Computed values

[transition-state theory on rev-vdW-DF2//r2SCAN+rVV10] methylated amorphous SiO2 (a model of SiOCH), with 2.8 Si-CH3 and 1.4 OH per nm², reaction HCOOH → CH2O2(CH3)* (in which the surface's Si-C bond parts, with what it took from the surface in brackets), 1.45 nm² cell, gas at 10 Pa (remark: this method missed its lab check on sticking probabilities; one patch of a glass that a learned potential made; the slab may have a lower form; with estimated vibrations): log10 of the net turnover frequency in s⁻¹ at 150 °C, neglecting competing reactions = -29.9, log10 of the net turnover frequency in s⁻¹ at 250 °C, neglecting competing reactions = -24.4, log10 of the net turnover frequency in s⁻¹ at 350 °C, neglecting competing reactions = -20.6, log10 of the net turnover frequency in s⁻¹ at 450 °C, neglecting competing reactions = -17.8
[r2SCAN on r2SCAN+rVV10 geometries] InGaZnO4 (amorphous, 6.9 surface OH per nm²), C atom (in C5H8InO3; bonded to 3 H and C; one of 2 alike) of the adsorbed product of the step O-In(acac)2* + H2O → O-In(OH)(acac)* + Hacac (earlier: In(acac)3 binds at O-H and loses acac as Hacac), coverage 0.86 per nm² (remark: one small patch, and a learned potential made the glass; the surface is metastable, as it has a lower form; the product may have lower forms): Bader charge on C in the ground state = -0.03 e, Q_Bader of C (final state, incl. core-hole charge) = -1.13 e, Bader electrons gained by the adsorbate upon core-hole creation (overestimates the charge transfer) = 0.10
[r2SCAN+rVV10] free-standing (110) slab of monoclinic (P21/c) HfO2 with 8 cation layers, at +1.5% biaxial strain, bare (remark: not checked against measurements): average bond length in cation layer 1 from the surface (averaged over both surfaces) = 2.072 Å, average bond length in cation layer 2 from the surface (averaged over both surfaces) = 2.129 Å, average bond length in cation layer 3 from the surface (averaged over both surfaces) = 2.124 Å, average bond length in cation layer 4 from the surface (averaged over both surfaces) = 2.132 Å
[r2SCAN+rVV10 on rescaled rev-vdW-DF2 geometries] Pd substituting for one Mo atom at a depth of 4.4 Å in Mo(110) (remark: the same calculation in rev-vdW-DF2 missed its lab check on pure metals): substitutional energy of Pd at the Mo site (μ_Pd and μ_Mo from the pure solids) = 0.94 eV
[PBE0-D3(BJ)//ωB97X-D3(BJ)] gaseous Hf(vinyl)Cl3, name: trichloro(vinyl)hafnium (remark: not checked against measurements): vertical IE = 10.35 eV, adiabatic ionization energy = 9.33 eV, vertical EA = 0.68 eV, adiabatic electron affinity (AEA) = 0.90 eV, vertical detachment energy (VDE) of the anion = 1.78 eV
[r2SCAN+rVV10] Cu(111) (clean surface), reaction RuO4 → RuO4* (between the inhibitors) at a full inhibitor layer of benzotriazole (bound by benzotriazole → C6H4N3* + ½ H2; 4.7 per nm²), less one molecule per cell,, 1.48 nm² cell (remark: not checked against measurements; the inhibitors move aside, over an unknown barrier): ΔE_rxn (separated reactants → adsorbed products) = -3.07 eV
[LC-ωPBE-D3(BJ)/SMD//B3LYP-D4 with no outer waters and a literature proton hydration energy] the aqueous equilibrium [WO3(OH)]⁻ ⇌ [WO4]²⁻ + H⁺ (remark: the same calculation in ωB97M-V/SMD missed its lab check; the method's mean absolute error on like measurements is 4.1 log units): acid dissociation constant (pKa) at 25 °C = 10.9
[rev-vdW-DF2] dissociation of adsorbed CH3CHCH2 into adsorbed CH3CHCH and H on Ru(10-15) (remark: this method missed its lab check): Ea from the adsorbed reactant = 0.52 eV, ETS relative to the gas-phase reactant = -1.28 eV
[HSE06 ΔSCF on r2SCAN+rVV10 geometries] bare Ge(100), with buckled dimers (p(2×2)), Si atom (in SiH3; bonded to 3 H, and to Ge of the surface; one of 2 alike) of reacted Si2H6 (split into 2 × SiH3 (on Ge)), coverage 0.78 per nm² (remark: not checked against measurements; other products may be lower): Si 2p3/2 core-electron binding energy shift (ΔCEBE) relative to Si bound to 3 H and Si in an isolated Si2H6 molecule = -1.88 eV
[rev-vdW-DF2] atomic fluorine occupying a subsurface interstice of aluminum/iridium-terminated IrAl(110), 2.0 F atoms/nm², most stable site 2.15 to 4.3 Å deep: F local vibrational mode (LVM) frequency, lowest of three, host frozen = 283 cm^-1, second lowest of the three F normal-mode frequencies in a rigid host = 368 cm^-1, ν_max(F) (highest of 3 modes, fixed host) = 559 cm^-1
[rev-vdW-DF2//r2SCAN+rVV10] Si(111), with one OH on each top Si atom, reaction O-H* + SiMe3(NMe2) → O-SiMe3* + HNMe2 (first ligand exchange), 1.15 nm² cell (remark: not checked against measurements): adsorption energy before reaction (negative if bound) = -0.72 eV, reaction energy from separated reactants to separated products = -0.80 eV, E(adsorbed products) − E(separated reactants), before desorption = -1.17 eV, desorption energy of the gaseous product = 0.37 eV
[harmonic transition-state theory on RPBE//rev-vdW-DF2] the reaction Rh(acac)(cod)* → Rh(cyclo[CH2CH2CHCHCH2CHCHCH])(acac)* + H* on Rh(111) precovered with 1.3 acac per nm², 1.57 nm² cell, acac: acetylacetonate, cod: 1,5-cyclooctadiene (remark: any barrier to entering the layer is left out; may be too fast, as any rise to the separated fragments isn't counted): log10(reaction probability per collision from the gas) at 300 °C, site blocking by the layer ignored = -29.1
[DD-r2SCAN] monoclinic zirconium dioxide, defect pair of silicon on the zirconium site and the oxygen self-interstitial (Si_Zr–O_i), in its lowest form at each charge (remark: not checked against measurements): minimum eigenvalue of the elastic dipole tensor P(q = -2), electron chemical potential at the VBM (positive for a defect that expands the host) = -15.0 eV, intermediate principal value of the elastic dipole tensor (positive = expansive) for charge state -2, Fermi level at the VBM = -4.5 eV, highest principal component of the elastic dipole tensor, P_max (charge state -2, Fermi level at the valence band maximum, positive for expansion of the host) = 10.0 eV
[rev-vdW-DF2] loss of one F atom from adsorbed TiF3 to the N/Ti-terminated TiN(100) surface, leaving TiF2* and F*: length of the breaking Ti-F bond in the transition state = 3.37 Å, imaginary frequency of the transition state (magnitude, rigid slab) = 113 cm^-1, total net Bader charge of the adsorbed species in the TS geometry = -0.87 e, zero-point energy correction to the forward activation energy = -0.01 eV
[r2SCAN+rVV10//rev-vdW-DF2] CH3CH2CH2(ads) → CH3CH2CH(ads) + H(ads) on Al-terminated Al3Ta(110) (remark: the same calculation in rev-vdW-DF2 missed its lab check): Ea from the adsorbed reactant = 1.52 eV
[rev-vdW-DF2//r2SCAN+rVV10] 2×1 reconstruction of the clean Si(001) surface, reaction C2H2(g) → C2H2* (addition to dangling bonds; one C atom bonds to each site) at neighbouring atoms of two dimers in one row (bare Ge and bare Ge), 2.36 nm² cell (remark: not checked against measurements; a state with two lone dangling bonds may have a lower, spin-polarized form): energy change on going from the separated reactants to the product = -1.53 eV